Simulation summary

With r2SCAN, we obtain for Si replacing Al (SiAl) (site 1 of 3) in GaAl3N2As2 (Pm, No. 6) (on 1 of 12 sublattice sites) an energy of substitution of 2.2 eV. Calculations on the (010) surface of WMoSiGe3 (Cm) (9.8 Å film) with r2SCAN yield a surface energy per unit area of 2.2 J/m². With PBEsol, we obtain for a neutral Pt-on-W antisite in WPt6In (P4/mmm) (32-atom cell, from the pure elements) a formation enthalpy of 0.2 eV. Calculations on Mn substituting for Zn in ZnO (F-43m) (1 in 27) with HSE12s (remark: doubtful) yield a calculated maximum bandgap in the neighbourhood of the Fermi energy of 2.307 eV. When undoped ZnO (zinc blende, F-43m) is measured, the band gap is 3.27 eV. With r²SCAN+rVV10, we obtain for MgSnCoF6 (P312) a largest on-site spin moment of 2.696 Bohr magnetons. With HSE06, we obtain for the (100) surface of strontium manganese palladium arsenide SrMnPdAs2 (I-4m2, No. 119) (8.3 Å thick) a net magnetization of 0.8 μB/atom. Calculations on intermetallic AlPt13Pd2 (P4/mmm, No. 123) (dopants far apart) with r²SCAN+SOC yield an electronic density of states near the Fermi level (within about 0.4 eV) of 1.133 states/eV per atom. With HSE06, we obtain for In replacing Si (InSi) in yttrium copper silicide Y2Cu3Si (Pmm2, No. 25) (on 1 of 4 sublattice sites) an electronic density of states near the Fermi level (within about 0.4 eV) of 0.445 states/eV per atom. Calculations on Ta replacing In (TaIn) in tetragonal AIS (on 1 of 8 sublattice sites) with HSE06 (remark: doubtful: it includes the strain energy of another functional's geometry) yield an energy of substitution of 1.0 eV. Calculations on the (010) surface of intermetallic Pt4Pd3 (Immm, No. 71) (5.9 Å thick) with r²SCAN+SOC yield a work function of 5.4 eV. With PET-MAD-S 1.6 (machine-learned potential), we obtain for a neutral Te-on-Ag antisite (5-fold site) in Ag3TeS3 (P21/m) (28-atom cell, from the pure elements) a formation enthalpy of 0.8 eV. With HSEsol, we obtain for fcc palladium an electronic density of states near the Fermi level (within about 0.4 eV) of 1.343 states/eV per atom. Calculations on the hafnium platinum sulfide Hf3PtS8 (P2/m, No. 10) with HSE12 yield a me* of 0.66 m0. With PET-OMat-S (machine-learned potential), we obtain for the gallium aluminum antimonide GaAlSb2 (Pmn2_1, No. 31) an E_f of -0.1 eV/atom. With r2SCAN, we obtain for the (010) surface of indium gallium telluride InGaTe3 (P2_1/c, No. 14) (8.1 Å thick) a surface energy per unit area of 0.1 J/m². With r2SCAN, we obtain for a neutral missing B atom (VB) in barium yttrium boride BaYB12 (Fm-3m, No. 225) (56-atom supercell) a mean outward NN displacement Δr around the defect of 0.019 Å and a maximum displacement of a host atom from its unrelaxed position of 0.343 Å. With HSE06, we obtain for intermetallic CaRhZn (C2/m, No. 12) an electronic density of states near the Fermi level (within about 0.4 eV) of 0.370 states/eV per atom. With HSE06, we obtain for Fe replacing Mo (FeMo) in niobium molybdenum rhenium selenide Nb2MoReSe8 (Pmm2, No. 25) (on 1 of 4 sublattice sites) a total spin magnetic moment of the cell of 3.489 Bohr magnetons and a largest on-site spin moment of 2.866 Bohr magnetons. With HSE06, we obtain for Cd replacing Ag (CdAg) in chalcopyrite silver indium telluride (on 1 of 8 sublattice sites) a calculated maximum bandgap in the neighbourhood of the Fermi energy of 0.811 eV and a calculated electronic gap between occupied and empty levels of 0.000 eV. Measurements on undoped AgInTe2 (I-42d) find a band gap of 1.0 eV. With PBEsol, we obtain for the (010) surface of intermetallic RuCo5Al6 (Cmmm, No. 65) (6.0 Å thick) a surface energy per unit area of 2.6 J/m². Calculations on intermetallic Hf3Ni2Zn9 (Immm, No. 71) with r2SCAN yield an electronic density of states near the Fermi level (within about 0.4 eV) of 0.440 states/eV per atom. Calculations on Te substituting for Cl in Tl2PtCl6 (Fm-3m) (1 in 24) with r2SCAN yield a total spin magnetic moment of the cell of 1 Bohr magnetons and a largest on-site spin moment of 0.449 Bohr magnetons. Calculations on the (100) surface of intermetallic RhAl8 (I4/mmm, No. 139) (8.4 Å thick) with PBEsol yield a work function of 4.0 eV. With PBEsol, we obtain for intermetallic Sr2NiCu (P6_3/mmc, No. 194) a C33 of 33.37 GPa, a C44 of 5.03 GPa, a polycrystalline Poisson's ratio ν (Hill average) of 0.317, a polycrystalline longitudinal elastic wave velocity vl of 3.097 km s⁻¹, an isotropic aggregate VS of 1.604 km s⁻¹ and a Debye temperature from elastic constants of 174.4 K. Calculations on the (010) surface of wurtzite-derived beryllium silicon nitride (14.4 Å thick) with rSCAN yield an ionization energy of 6.7 eV. Calculations on Sb replacing Sn (SbSn) (site 3 of 6) in Sn6GeSi5 (Pm, No. 6) (on 1 of 12 sublattice sites) with SCAN+rVV10 (remark: doubtful: it includes the strain energy of another functional's geometry) yield an energy of substitution of 0.5 eV. With MS-B86bl, we obtain for Y replacing Nb (YNb) in B-niobia (C2/c, No. 15) (on 1 of 8 sublattice sites) a total spin magnetic moment of the cell of 2 Bohr magnetons and a largest on-site spin moment of 0.581 Bohr magnetons. With WC, we obtain for Sc6P2As3Sb (C2/m, No. 12) an electronic density of states near the Fermi level (within about 0.4 eV) of 0.163 states/eV per atom. With r2SCAN, we obtain for SrSbAsO6 (P312, No. 149) a me* of 0.43 m0. Calculations on the (100) surface of matlockite-type BaFI (P4/nmm) (13.8 Å film) with LAK (remark: doubtful: it includes the strain energy of another functional's geometry) yield a surface energy per unit area of 0.4 J/m². With HSE06, we obtain for the (11-20) surface of Sc4C2SSe (P-6m2, No. 187) (8.6 Å thick) a conduction band minimum below the vacuum level of 3.6 eV. Calculations on the (10-10) surface of intermetallic VAu3 (P6_3/mmc, No. 194) (9.9 Å thick) with LDA (remark: not the ground state) yield an electronic density of states near the Fermi level (within about 0.2 eV) of 1.094 states/eV per atom, a spin polarisation in the vicinity of the Fermi level of 54.85 % and a largest on-site spin moment of 2.062 Bohr magnetons.